r2SCAN+rVV10 predicts that the P21/c monoclinic phase of ZrO₂ with Y dopants on 6.25% of cation sites and V co-dopants on 6.25% (stress-free, one quasi-random Zr28Y2V2O64 cell) has an effective coordination number (ECN) of Y of 6.5, an average bond distance of Y to its bonded neighbors of 2.254 Å, an effective coordination number (ECN) of Zr of 6.5, an average bond distance of Zr to its bonded neighbors of 2.135 Å, an effective coordination number (ECN) of V of 4.3 and an average bond distance of V to its bonded neighbors of 1.817 Å.